According to DFT-HSE06, an O vacancy with 2 H atoms added near the interface between amorphous SiO2 and β-Ga2O3(-201) (at a depth of 1.0 Å inside the β-Ga2O3, measured from interface 1) (remark: one site in one model; not checked against measurements) has a binding energy (positive if bound) relative to 2 separate atoms of interstitial H 5.9 Å into the amorphous SiO2 (Fermi level at the CBM of β-Ga2O3) of 0.85 eV.